DFT results

## the gas-phase protolysis TaBr5 + HI → TaBr4I + HBr
ωB97M-V//ωB97X-D3(BJ) results
remark: this method missed its lab check on activation energies
enthalpic barrier at 298 K from infinitely separated reactants along the singlet reaction path: 26.0 kJ/mol

## the gas-phase reaction Sb(NEtMe)3 + NH3 → Sb(NH2)(NEtMe)2 + HNEtMe
ωB97M-V//PBE0-D3(BJ) results
remark: not checked against measurements; the barrier from the reactants' complex may be much higher
Δ‡H (one step, 298 K, from separated reactants): 78.6 kJ/mol
one-step Gibbs free energy barrier at 298 K and 1 bar relative to the separated reactants: 128 kJ/mol
one-step Gibbs free energy barrier at 500 K and 1 bar relative to the separated reactants: 160 kJ/mol
one-step Gibbs free energy barrier at 700 K and 1 bar relative to the separated reactants: 192 kJ/mol

## gas-phase reaction Sc(Me-amd)Cp2 → Sc(CH3)Cp2 + CH3NCNCH3, Me-amd: N,N'-dimethylacetamidinate
rev-vdW-DF2//PBE0-D3(BJ) results
remark: the same calculation in ωB97M-V missed its lab check on main-group barriers; the saddle lies below the separated products; a bond opens before this saddle, over an unknown barrier
one-step enthalpy of activation, 298 K: 219.4 kJ/mol

## the gas-phase reaction InH2(OSiMe3) → InH + SiMe3(OH)
r²SCAN-D4//PBE0-D3(BJ) results
remark: not checked against measurements
Δ‡H at 298 K (one step): 167.6 kJ/mol

## gas-phase reaction Zr(NEt2)(OMe)3 → ZrH(OMe)3 + EtN=CHMe
r²SCAN-D4//PBE0-D3(BJ) results
remark: not checked against measurements; the saddle lies below the separated products
Δ‡H at 298 K (one step): 146.3 kJ/mol

## gas-phase reaction GeCl4 + CH3OH → GeCl3OCH3 + HCl
PW6B95-D3(BJ)//ωB97X-D3(BJ) results
remark: the same calculation in ωB97M-V missed its lab check on activation energies
enthalpic barrier at 298 K from infinitely separated reactants along the singlet reaction path: 70.6 kJ/mol

## gas-phase reaction WF6 + Si(NH2)(OSiH3)3 → W(NHSi(OSiH3)3)F5 + HF, second reactant: a molecular model of an amino group on oxide; surface modeled: silicon oxynitride
r²SCAN-D4//ωB97X-D3(BJ) results
remark: not checked against measurements
enthalpic barrier at 298 K from infinitely separated reactants along the singlet reaction path: 83.4 kJ/mol

## the gas-phase silylation YCl3 + Si2H6 → Y(SiH3)Cl2 + SiH3Cl
ωB97M-V//ωB97X-D3(BJ) results
remark: not checked against measurements; the saddle lies below the separated products
enthalpic barrier at 298 K from infinitely separated reactants along the singlet reaction path: 98.4 kJ/mol

## gas-phase reaction Sc(nPr)3 → ScH(nPr)2 + propene
ωB97M(2)//PBE0-D3(BJ) results
remark: not checked against measurements; the saddle lies below the separated products
Δ‡H at 298 K (one step): 77.4 kJ/mol

## gas-phase reaction BiH2(OtBu) → BiH2(OH) + Me2C=CH2
PBE0-D3(BJ) results
remark: not checked against measurements
Δ‡H at 298 K (one step): 224.4 kJ/mol
single-step entropy of the transition state relative to the reactants at 298 K and 1 bar: 8 J/(mol K)

## gas-phase reaction SiCl3OCH(CH2N(CH3)2)(CH3) → CH3N(CH3)CH2C(CH3)O + SiHCl3
ωB97M-V//PBE0-D3(BJ) results
remark: this method missed its lab check on main-group barriers
one-step enthalpy of activation, 298 K: 248.7 kJ/mol

## gas-phase reaction As(NiPr2)3 → AsH(NiPr2)2 + iPrN=CMe2
ωB97M(2)//PBE0-D3(BJ) results
remark: not checked against measurements
Δ‡H at 298 K (one step): 263.2 kJ/mol

## the gas-phase abstraction Cu(acac)2 + H → Cu(CH3C(O)CHC(CH2)O)(acac) + H2, acac: acetylacetonate
PW6B95-D3(BJ)//ωB97X-D3(BJ) results
remark: the same calculation in ωB97M-V missed its lab check on activation energies
H(TS) − H(separated reactants) at 298 K on the triplet (S = 1) surface: 19.0 kJ/mol

## gas-phase reaction MoHI3 → MoI2 + HI
r²SCAN-D4//ωB97M-V results
remark: not checked against measurements; the products need a change of spin
Δ‡H at 298 K (one step): 254.6 kJ/mol

## gas-phase reaction Ti(iPr)(NMe2)3 → TiH(NMe2)3 + propene
ωB97M-V//PBE0-D3(BJ) results
remark: not checked against measurements
Δ‡H at 298 K (one step): 146.6 kJ/mol
one-step activation free energy at 298 K and 1 bar: 151 kJ/mol
one-step activation free energy at 500 K and 1 bar: 153 kJ/mol
one-step activation free energy at 700 K and 1 bar: 156 kJ/mol

## gas-phase reaction Ru(CH2CHCH2)2(cod) → Ru(cyclo[CH2CH2CHCHCH2CHCHCH])(CH2CHCH2) + CH3CHCH2, cod: 1,5-cyclooctadiene
RPBE//PBE0-D3(BJ) results
remark: the same calculation in ωB97M-V missed its lab check on main-group barriers
one-step enthalpy of activation, 298 K: 228.5 kJ/mol

## gas-phase reaction cyclo[C(CH2CH3)(SiCl3)CHCHCHCH] → cyclo[C(CHCH3)CHCHCHCH] + SiHCl3
r²SCAN+rVV10//PBE0-D3(BJ) results
remark: the same calculation in ωB97M-V missed its lab check on main-group barriers
one-step enthalpy of activation, 298 K: 286.5 kJ/mol

## gas-phase reaction Si3H8 → SiH3SiSiH3 + H2
RPBE//PBE0-D3(BJ) results
remark: the same calculation in ωB97M-V missed its lab check on main-group barriers; the saddle lies below the separated products
one-step enthalpy of activation, 298 K: 179.8 kJ/mol

## the gas-phase reaction Co(iPr-amd)2 → Co(iPr-amd)(CH3) + CH3CH(CH3)NCNCH(CH3)CH3, iPr-amd: N,N'-diisopropylacetamidinate
r²SCAN+rVV10//PBE0-D3(BJ) results
remark: the same calculation in ωB97M-V missed its lab check on main-group barriers; the saddle lies below the separated products; a bond opens before this saddle, over an unknown barrier
one-step enthalpy of activation, 298 K: 211.6 kJ/mol

## gas-phase reaction AlH2(OEt) → AlH3 + MeCHO
PBE0-D3(BJ) results
remark: not checked against measurements; the saddle lies below the separated products
Δ‡H at 298 K (one step): 144.0 kJ/mol
single-step entropy of the transition state relative to the reactants at 298 K and 1 bar: -6 J/(mol K)

## gas-phase reaction AlH2(CH3CH(CH3)O) → AlH2(CH3) + CH3CHO
optB88-vdW//PBE0-D3(BJ) results
remark: the same calculation in ωB97M-V missed its lab check on main-group barriers; the saddle lies below the separated products
one-step enthalpy of activation, 298 K: 139.8 kJ/mol

## the gas-phase protolysis GeH4 + HCOOH → GeH3OCHO + H2
CCSD(T)//ωB97X-D3(BJ) results
remark: the same calculation in ωB97M-V missed its lab check on activation energies; its basis overbinds saddles with such heavy atoms, so the barrier is probably too low
enthalpic barrier at 298 K from infinitely separated reactants along the singlet reaction path: 162.3 kJ/mol

## gas-phase reaction P(OEt)3 → P(OH)(OEt)2 + C2H4
PBE0-D3(BJ) results
remark: not checked against measurements
Δ‡H at 298 K (one step): 242.3 kJ/mol
single-step entropy of the transition state relative to the reactants at 298 K and 1 bar: -3 J/(mol K)

## H + YCl3 → HCl + YCl2 (abstraction, gas phase)
PBE0-D3(BJ)//ωB97X-D3(BJ) results
remark: the same calculation in ωB97M-V missed its lab check on activation energies; the saddle lies below the separated products
activation enthalpy at 298 K relative to the separated reactants on the doublet surface: 51.3 kJ/mol

## the gas-phase oxidative addition Ru(CO)4 + CH3OH → RuH(CH3O)(CO)4
PW6B95-D3(BJ)//ωB97X-D3(BJ) results
remark: the same calculation in ωB97M-V missed its lab check on activation energies
enthalpic barrier at 298 K from infinitely separated reactants along the singlet reaction path: 81.2 kJ/mol

## gas-phase reaction Si(OCH3)3(CH2CH2CH3) + Si(NH2)4 → Si(NH2)3(NHSi(OCH3)2(CH2CH2CH3)) + CH3OH, second reactant: a molecular model of an amino group; surface modeled: silicon nitride
r²SCAN-D4//ωB97X-D3(BJ) results
remark: not checked against measurements
enthalpic barrier at 298 K from infinitely separated reactants along the singlet reaction path: 97.1 kJ/mol

## gas-phase oxidative addition Ru(C2H5)Cp(CO) + CH3CH2I → Ru(C2H5)2CpI(CO)
PBE0-D3(BJ)//ωB97X-D3(BJ) results
remark: the same calculation in ωB97M-V missed its lab check on activation energies; backside and radical paths weren't searched
enthalpic barrier at 298 K from infinitely separated reactants along the singlet reaction path: 93.4 kJ/mol

## gas-phase reaction Si(CH3)3(N(CH3)2) + Si(CH3)(OSiH3)3 → Si(CH3)4 + Si(OSiH3)3(N(CH3)2), second reactant: a molecular model of a methyl; surface modeled: a low-k organosilicate
r²SCAN-D4//ωB97X-D3(BJ) results
remark: not checked against measurements
enthalpic barrier at 298 K from infinitely separated reactants along the singlet reaction path: 221.1 kJ/mol

## the gas-phase reaction Sb(OEt)3 → Sb(OH)(OEt)2 + C2H4
PBE0-D3(BJ) results
remark: not checked against measurements
Δ‡H at 298 K (one step): 246.6 kJ/mol
single-step entropy of the transition state relative to the reactants at 298 K and 1 bar: -4 J/(mol K)

## gas-phase oxidative addition of HCl to Mo(CO)5 to form MoHCl(CO)5
ωB97M-V//ωB97X-D3(BJ) results
remark: this method missed its lab check on activation energies; part of the path wasn't followed, so the barrier may be higher
enthalpic barrier at 298 K from infinitely separated reactants along the singlet reaction path: -11.8 kJ/mol

## gas-phase reaction Hf(N(CH3)2)3Cp + C6H5OH → Hf(OC6H5)(N(CH3)2)3 + CpH, second reactant: a molecular model of a phenolic hydroxyl; surface modeled: an oxidised carbon mask, or a resist
ωB97M-V//ωB97X-D3(BJ) results
remark: not checked against measurements
enthalpic barrier at 298 K from infinitely separated reactants along the singlet reaction path: 47.0 kJ/mol

## gas-phase reaction Se(OEt)2 → SeH(OEt) + MeCHO
ωB97M(2)//PBE0-D3(BJ) results
remark: not checked against measurements
Δ‡H at 298 K (one step): 191.7 kJ/mol